DFT results

* monoclinic GeSi₅N₈ (Pm), (001)-plane biaxial strain: -2%: r2SCAN mean in-plane stress, positive in tension -9.773 GPa
* tetragonal CsSnI₂Br (P4/mmm), +2.4% (001) biaxial strain, out-of-plane dimension fixed: PBE mean in-plane stress, positive in tension 0.881 GPa
* hexagonal silica (P6₂22), +2.4% (10-10) biaxial strain, out-of-plane dimension fixed: r2SCAN mean in-plane stress, positive in tension 7.582 GPa
* trigonal Ge₂Ga₂Te₅ (P-3m1), (0001)-plane biaxial strain: -2.4%: r2SCAN+rVV10 mean in-plane stress, positive in tension -2.668 GPa